Simulation summary

GGA-PBE run on orthorhombic WMo₂O₉ (Cmmm) (remark: doubtful: the cell and its end members may not have kept one structure) finished: mixing energy relative to WO₃ and MoO₃ in the P6/mmm structure = 0.961 meV/atom